Mg₈Ti₂CO₉ in R3̄m by r2SCAN meta-GGA → polarization-dependent reflectance difference (555 nm) 17 points